## clean NiAl(110) surface, surface Al atom (bonded to 6 Ni and 2 Al, and to C of the adsorbate; 0.2 Å above the adsorbate-free surface's top heavy atom) beside intact adsorbed CF3, θ = 1.08 nm⁻²
r²SCAN+rVV10 results
remark: at best metastable, as a reacted form is lower
distance from Al to its nearest bonded Ni neighbour: 2.54 Å
longest Al–Ni bond length: 2.65 Å
shortest Al-Al bond distance: 2.89 Å
longest Al–Al bond length: 2.90 Å
bond length between surface Al and adsorbate C: 2.08 Å